DFT results

According to DFT (PBEsol), hexagonal LiPd (P6̄m2, hexagonal) (ε_biax = -1.5% in the (101̄0) plane) has a density of states within about 0.2 eV of the Fermi energy of 0.315 states/eV per atom, a Fermi-surface average of vF of 7.609 10⁵ m/s, a total energy per atom referenced to zero strain of 3.439 meV atom⁻¹ and a mean in-plane stress σ∥ (positive = tensile) of -2.580 GPa.
According to vdW-DF-cx, orthorhombic Ta₃WC₄ (Pmmm, orthorhombic) has a density of states within about 0.2 eV of the Fermi energy of 0.358 states/eV per atom.
According to DFT (r2SCAN), monoclinic Fe₃Ni₄ (C2/m, monoclinic) has a density of states within about 0.2 eV of the Fermi energy of 0.787 states/eV per atom, a DOS spin polarization near EF of -62.94 % and a largest local magnetic moment (spin contribution) of 3.003 μB.
According to DFT (PBE), orthorhombic WSnO₄ (Cmmm, orthorhombic) has a density of states within about 0.2 eV of the Fermi energy of 0.420 states/eV per atom.
According to PW91, rhombohedral PbSnNCl (R3m, rhombohedral) has a density of states within about 0.2 eV of the Fermi energy of 0.191 states/eV per atom.
At the rev-vdW-DF2 level, trigonal Si₄C₃Ge (P3m1, trigonal) shows a density of states within about 0.2 eV of the Fermi energy of 0.220 states/eV per atom.
At the LAK level, TiTaO4 (P-4m2) (at 4 GPa) shows a density of states within about 0.2 eV of the Fermi energy of 0.358 states/eV per atom, a DOS spin polarization near EF of 80.49 % and a largest local magnetic moment (spin contribution) of 0.811 μB.
According to DFT (LDA), a sheet of WS2 has a density of states within about 0.2 eV of the Fermi energy of 0.254 states/eV per atom.
At the PW91 level, rhombohedral WTi₂V₂C₅ (R3m, rhombohedral) shows a density of states within about 0.2 eV of the Fermi energy of 0.343 states/eV per atom.
According to DFT (r2SCAN), simple cubic Bi (Pm3̄m, cubic) has a density of states within about 0.2 eV of the Fermi energy of 0.533 states/eV per atom, a Fermi-surface average of vF of 17.67 10⁵ m/s, a VRH shear modulus G of 20.17 GPa, a Young's modulus E in the Hill approximation of 53.46 GPa, an elastic tensor component C11 of 130.4 GPa and an elastic tensor component C12 of 11.21 GPa. Measurements on Bi (R-3m) find a shear modulus of 12.2 GPa (polycrystal, cast block, average over directions, torsion). Measurements on Bi (rhomboedrisch, R-3m) find a Young's modulus of 33 GPa.
According to DFT (LDA), TaN (Fm-3m) (on the lattice of ZrN) has a density of states within about 0.2 eV of the Fermi energy of 0.428 states/eV per atom, a Fermi-surface average of vF of 9.342 10⁵ m/s, a VRH shear modulus G of 68.90 GPa, a Young's modulus E in the Hill approximation of 185.0 GPa, an elastic tensor component C11 of 396.7 GPa and an elastic tensor component C12 of 95.30 GPa. As measured, unstrained TaN (hcp) has a Young's modulus of 575.6 GPa.
At the DFT (r2SCAN) level, tetragonal ZrTaPtZn (P4mm, tetragonal) shows a density of states within about 0.2 eV of the Fermi energy of 0.841 states/eV per atom and a Fermi-surface average of vF of 4.162 10⁵ m/s.